We ran r²SCAN+rVV10 with HSE06 band edges on I41/a SrWO4(001) on F-43m GaAs(110), fit 2 and found that its VBM of SrWO₄ relative to GaAs is -3.81 eV and its CBM of SrWO₄ relative to GaAs is 0.838 eV.

When a film of Sn(100) on A-type sesquioxide-type La₂O₃(0001) is calculated with r²SCAN+rVV10 (remark: this method failed a lab check: a work of adhesion's change between two substrates), the work of interfacial separation per unit area is 0.540 J/m^2, the Wad (capped at 2γ_metal) is 0.542 J/m^2 and the contact angle (CA) is 95.0 degrees.

We ran HSE06 with spin–orbit coupling on the InGaP (In content 50%)/In₀.₁₂₅Al₀.₃₁₂₅Ga₀.₅₆₂₅P interface, coherently strained to (001)-oriented GaAs and found that its CBM of In₀.₁₂₅Al₀.₃₁₂₅Ga₀.₅₆₂₅P relative to In₀.₅Ga₀.₅P is -0.102 eV, its VBM of In₀.₅Ga₀.₅P relative to In₀.₁₂₅Al₀.₃₁₂₅Ga₀.₅₆₂₅P is 0.0287 eV, its computed band gap Eg of In₀.₅Ga₀.₅P is 1.94 eV and its computed band gap Eg of In₀.₁₂₅Al₀.₃₁₂₅Ga₀.₅₆₂₅P is 1.87 eV.

When SiTe (#160) is calculated with HSE06 with spin-orbit coupling where it matters, at 300 K, the density of states effective mass for electrons mde with the HSE06 hybrid functional is 0.57 m0.